## NiIrW$_2$ [Pmm2]
LDA results
formation energy: -0.15 eV per atom

## BiAgCs$_2$Br$_6$ [Fm-3m]
SevenNet-l3i5 (machine-learned potential) results
formation energy: -1.23 eV per atom